Simulation summary

compound & system & method & remark & adsorption energy (N taken from gaseous NH3 minus 3/2 H2, negative if exothermic) [eV] \\
\hline
adatom of nitrogen on the (110)-oriented niobium surface & N coverage 1.6 atoms/nm², lowest-energy site & r2SCAN+rVV10 on rescaled rev-vdW-DF2 geometries & the same calculation in rev-vdW-DF2 missed its lab check on pure metals & -2.01 \\